Calculated properties

interstitial N at the metastable form of the coincidence interface of NiAl(110) with N-terminated wurtzite AlN(000-1), one solute atom per 0.93 nm², matched at 8:11 surface cells, rotated by 12.4°, AlN strained by 3.7% and -2.7% | r2SCAN (remark: this method missed its lab check; an idealized interface, with no sites tried inside the AlN; the clean interface may be only metastable; the conductor would break within itself first; the fracture surfaces are metastable) | Rice-Wang strengthening energy per solute atom (positive = strengthening, negative = embrittling), solute remaining on the NiAl surface: -0.49 eV | change in Griffith work of interfacial separation due to the solute, per unit area, solute on the NiAl free surface after cleavage: -0.08 J m-2
P at the coincidence interface of Ru(0001) with β-Si3N4(0001), one solute atom per 1.58 nm², matched at 25:3 surface cells, rotated by 30°, Si3N4 strained by 2.6% and 2.6% | PBEsol (remark: the same calculation in r2SCAN missed its lab check; an idealized interface, with no sites tried inside the Si3N4) | Rice-Wang change in cleavage work per impurity atom (negative when embrittling), impurity left on the Ru side of the cleaved interface: -0.42 eV
fcc Cu Σ9 (114)[1-10] symmetrical tilt grain boundary with O impurity, 1 solute atom per 1.08 nm² | RPBE (remark: only its sign in r2SCAN was checked against measurements) | Rice-Wang embrittlement energy per solute atom, signed negative for embrittlers and positive for cohesion enhancers, solute at its lowest-energy site on either fracture surface: -1.47 eV
interstitial H at the metastable form of the coincidence interface of Al-terminated θ-CuAl2(001) with Ta-terminated WC-type TaN(0001), interfacial solute density of one atom per 1.08 nm², 3:15 surface cells in coincidence at 15°, TaN side strained by 0.1% and -3.7% | RPBE (remark: the same calculation in r2SCAN missed its lab check; an idealized interface, with no sites tried inside the TaN; the clean interface may be only metastable; the fracture surfaces are metastable; the conductor would break within itself first) | Rice-Wang strengthening energy per solute atom (positive = strengthening, negative = embrittling), solute remaining on the TaN surface: -1.29 eV
molybdenum atom replacing nickel at the Σ3 [1-10](112) symmetric tilt grain boundary in NiAl of CsCl type, 1 solute atom per 0.80 nm² | r2SCAN (remark: not checked against measurements) | Rice-Wang strengthening energy per solute atom (positive = strengthening, negative = embrittling), solute left at its as-cleaved site: 0.47 eV | solute-induced change in work of separation, without solute migration to a more stable surface site: 0.09 J m-2 | surface segregation energy from a substitutional site in bulk NiAl, solute left at its as-cleaved site (negative if bound): 0.03 eV
O at the Σ3 (112)[1-10] symmetric tilt grain boundary in bcc W, one solute atom per 0.74 nm² | PBEsol (remark: only its sign in r2SCAN was checked against measurements) | Rice-Wang strengthening energy per solute atom (positive = strengthening, negative = embrittling), solute left at its as-cleaved site: -3.53 eV
P substituting for Si at the coincidence interface of tetragonal WSi2(110) with Ti-terminated TiN(111), interfacial solute density of one atom per 0.71 nm², 4:9 surface cells in coincidence at 0.2°, TiN side strained by 1.2% and 0.4% | RPBE (remark: the same calculation in r2SCAN missed its lab check; an idealized interface, with no sites tried inside the TiN; the conductor would break within itself first) | Rice-Wang strengthening energy per solute atom (positive = strengthening, negative = embrittling), solute remaining on the TiN surface: -0.70 eV
Co at the coincidence interface of Ru(0001) with Ti(0001), one solute atom per 1.01 nm², matched at 16:13 surface cells, rotated by 13.9°, Ti strained by 2.2% and 2.2% | r2SCAN (remark: this method missed its lab check; an idealized interface, with no sites tried inside the Ti; the conductor would break within itself first) | Rice-Wang change in cleavage work per impurity atom (negative when embrittling), impurity left on the Ti side of the cleaved interface: 0.53 eV | change in work of separation per unit area (solute on the Ti fracture surface): 0.08 J m-2
interfacial Ge in the Cu(111)/N-TiN(111) coincidence interface (N-terminated TiN), interfacial solute density of one atom per 0.66 nm², 4:3 surface cells in coincidence at 30°, TiN side strained by -2.4% and -2.4% | PBEsol (remark: the same calculation in r2SCAN missed its lab check; an idealized interface, with no sites tried inside the TiN) | Rice-Wang strengthening energy per solute atom (positive = strengthening, negative = embrittling), solute remaining on the TiN surface: -2.00 eV
Al replacing Ni at the (110) twin boundary in NiSi with the MnP structure, 1 solute atom per 0.68 nm² | RPBE (remark: not checked against measurements; the fracture surfaces are metastable; a lower, rearranged form isn't counted) | Rice-Wang embrittlement energy per solute atom, signed negative for embrittlers and positive for cohesion enhancers, solute at its lowest-energy site on either fracture surface: -1.43 eV
Cl at the coincidence interface of Rh(111) with O-terminated α-quartz SiO2(0001), one solute atom per 0.81 nm², matched at 13:4 surface cells, rotated by 13.9°, SiO2 strained by -1.5% and -1.5% | r2SCAN (remark: this method missed its lab check; an idealized interface, with no sites tried inside the SiO2; a lower, rearranged form isn't counted; the host has moments that may be an artifact; the fracture surfaces are metastable; the bare oxygen-rich face may have a lower form) | Rice-Wang change in cleavage work per impurity atom (negative when embrittling), impurity left on the Rh side of the cleaved interface: -3.39 eV | change in work of separation per unit area (solute on the Rh fracture surface): -0.67 J m-2
hcp Ru (11-23)[1-100] symmetric tilt grain boundary containing Al, 1 solute atom per 0.83 nm² | PBEsol (remark: only its sign in r2SCAN was checked against measurements) | Rice-Wang embrittlement energy per solute atom, signed negative for embrittlers and positive for cohesion enhancers, solute at its lowest-energy site on either fracture surface: -0.71 eV
interstitial O atom at the coincidence interface formed by the Al3Sc(111) and Ru(0001) surfaces, A = 0.87 nm² per solute, coincidence lattice of 3:13 surface meshes, azimuthal rotation 16.1°, Ru strained by 2.7% and 2.7% | PBEsol (remark: the same calculation in r2SCAN missed its lab check; an idealized interface, with no sites tried inside the Ru; the conductor would break within itself first) | Rice-Wang strengthening energy per solute atom (positive = strengthening, negative = embrittling), solute remaining on the Al3Sc surface: -1.10 eV
S substituting for Al at the coincidence interface of IrAl(110) with Ta-terminated WC-type TaN(0001), interfacial solute density of one atom per 1.14 nm², 9:16 surface cells in coincidence at 5.9°, TaN side strained by -0.4% and -4.2% | r2SCAN (remark: this method missed its lab check; an idealized interface, with no sites tried inside the TaN; the host has moments that may be an artifact; the conductor would break within itself first) | Rice-Wang strengthening energy per solute atom (positive = strengthening, negative = embrittling), solute remaining on the TaN surface: -2.81 eV | change in Griffith work of interfacial separation due to the solute, per unit area, solute on the TaN free surface after cleavage: -0.39 J m-2
As substituting for Si at the coincidence interface of Si-terminated CoSi2(111) with two sheets of graphene, solute density one per 1.10 nm², 3:7 coincidence cell, 10.9° rotation, graphene strained by 0.1% and 0.1% | r2SCAN+rVV10 (remark: the same calculation in r2SCAN missed its lab check; an idealized interface, with no sites tried inside the graphene) | Rice-Wang strengthening energy per solute atom (positive = strengthening, negative = embrittling), solute remaining on the CoSi2 surface: -0.02 eV | change in Griffith work of interfacial separation due to the solute, per unit area, solute on the CoSi2 free surface after cleavage: 0.00 J m-2
titanium atom replacing iridium at the Σ3 [1-10](111) symmetric tilt grain boundary in IrAl of CsCl type, 1 solute atom per 0.62 nm² | RPBE (remark: not checked against measurements; the fracture surfaces are metastable) | Rice-Wang embrittlement energy per solute atom, signed negative for embrittlers and positive for cohesion enhancers, solute at its lowest-energy site on either fracture surface: -1.22 eV
interstitial O at the metastable form of the Σ5 (310)[001] symmetric tilt grain boundary in θ-CuAl2, 1 solute atom per 0.91 nm² | r2SCAN (remark: not checked against measurements; a lower structure may exist) | Rice-Wang strengthening energy per solute atom (positive = strengthening, negative = embrittling), solute left at its as-cleaved site: 0.12 eV | solute-induced change in work of separation, without solute migration to a more stable surface site: 0.02 J m-2 | free surface segregation energy of an interstitial solute relative to bulk CuAl2, solute left in place on cleaving (< 0 when bound): -0.23 eV
Ti at the coincidence interface of Cu(111) with β-Si3N4(0001), one solute atom per 0.50 nm², matched at 9:1 surface cells, rotated by 0°, Si3N4 strained by -0.3% and -0.3% | PBEsol (remark: the same calculation in r2SCAN missed its lab check; an idealized interface, with no sites tried inside the Si3N4; the conductor would break within itself first; the fracture surfaces are metastable; includes a transfer of charge that parted faces wouldn't have) | Rice-Wang strengthening energy per solute atom (positive = strengthening, negative = embrittling), solute remaining on the Si3N4 surface: -0.93 eV
Bi at the coincidence interface of Cu(111) with bcc Ta(110), one solute atom per 0.78 nm², matched at 14:10 surface cells, rotated by 10.2°, Ta strained by 3.1% and -2.7% | PBEsol (remark: the same calculation in r2SCAN missed its lab check; an idealized interface, with no sites tried inside the Ta; the conductor would break within itself first) | Rice-Wang change in cleavage work per impurity atom (negative when embrittling), impurity left on the Cu side of the cleaved interface: -1.99 eV
Si substituting for Sc at the coincidence interface of Al3Sc(111) with N-terminated WC-type TaN(0001), one solute atom per 0.87 nm², matched at 1:4 surface cells, rotated by 0°, TaN strained by -1.6% and -1.6% | r2SCAN (remark: this method missed its lab check; an idealized interface, with no sites tried inside the TaN; the conductor would break within itself first; the fracture surfaces are metastable) | Rice-Wang strengthening energy per solute atom (positive = strengthening, negative = embrittling), solute remaining on the Al3Sc surface: -0.26 eV | change in Griffith work of interfacial separation due to the solute, per unit area, solute on the Al3Sc free surface after cleavage: -0.05 J m-2
fcc Ir Σ9 (221)[1-10] symmetrical tilt grain boundary with B impurity, 1 solute atom per 0.89 nm² | r2SCAN (remark: only its sign was checked against measurements) | Rice-Wang embrittlement energy per solute atom, signed negative for embrittlers and positive for cohesion enhancers, solute at its lowest-energy site on either fracture surface: 0.00 eV | Δ(2γ_int), solute at its most stable site on either fracture surface: 0.00 J m-2
C interstitial at the Σ5 (310)[001] symmetric tilt grain boundary in CsCl-type RuAl, 1 solute atom per 0.84 nm² | r2SCAN (remark: not checked against measurements) | Rice-Wang strengthening energy per solute atom (positive = strengthening, negative = embrittling), solute left at its as-cleaved site: -0.40 eV | solute-induced change in work of separation, without solute migration to a more stable surface site: -0.08 J m-2 | free surface segregation energy of an interstitial solute relative to bulk RuAl, solute left in place on cleaving (< 0 when bound): -1.22 eV
Re at the [001] Σ13 (510) symmetric tilt grain boundary in bcc Mo, 1 solute atom per 0.76 nm² | r2SCAN (remark: only its sign was checked against measurements) | Rice-Wang embrittlement energy per solute atom, signed negative for embrittlers and positive for cohesion enhancers, solute at its lowest-energy site on either fracture surface: 0.16 eV | Δ(2γ_int), solute at its most stable site on either fracture surface: 0.03 J m-2
interstitial N at the metastable form of the coincidence interface of C54 TiSi2(001) with N-terminated TiN(111), 1 solute per 1.38 nm², 7:19 surface-cell coincidence, twist 4.2°, TiN strain -3.1% and -3.6%, axes set so that a < b < c | r2SCAN (remark: this method missed its lab check; an idealized interface, with no sites tried inside the TiN; the clean interface may be only metastable; the fracture surfaces are metastable; the host has moments that may be an artifact; the conductor would break within itself first) | Rice-Wang strengthening energy per solute atom (positive = strengthening, negative = embrittling), solute remaining on the TiSi2 surface: -2.57 eV | change in Griffith work of interfacial separation due to the solute, per unit area, solute on the TiSi2 free surface after cleavage: -0.30 J m-2